Calculated properties

PET-MAD (a learned potential) run on Σ5(310) grain boundary in Cu (structure 2) with S at interstitial site 2 finished: segregation energy per defect = -1.47 eV, boundary energy = 0.113 J/m², excess volume = 0.939 Å
PET-MAD (a learned potential) run on C-substituted (20-21) grain boundary of Ru (small-volume site) finished: segregation energy per defect = -0.0246 eV, boundary energy = 0.807 J/m², excess volume = 0.442 Å
PET-MAD (a learned potential) run on Σ9(114) Cu with C_i at both GB sites 1 and 2 finished: segregation energy per defect = -0.000131 eV, boundary energy = 0.685 J/m², excess volume = 0.564 Å
PET-MAD (a learned potential) run on Ru (20-21) grain boundary with S at interstitial site 1 finished: segregation energy per defect = -0.459 eV, boundary energy = 0.517 J/m², excess volume = 0.507 Å